Calculated properties

compound	space group	theory	result
IO₆ScSi	P312	M05	strong optical absorption onset E_onset at 10 μm⁻¹ 3.918 eV; R at 589 nm 18.45 %; real refractive index (589 nm) 2.506; extinction coefficient at 589 nm 0.000; real refractive index (193 nm) 2.629; extinction coefficient at 193 nm 1.025
AuPSr₂	R3m	PBEsol	heat of formation -0.8 eV/atom